First-principles data

Calculations on delafossite YCuO2 (space group R-3m) with DFT-HSE06 yield a max. Γ phonon freq. (computed cell) of 673.6 cm⁻¹. With DFT-PBEsol, we obtain for CsK2TeH (space group P4/mmm) a max. Γ phonon freq. (computed cell) of 881.9 cm⁻¹.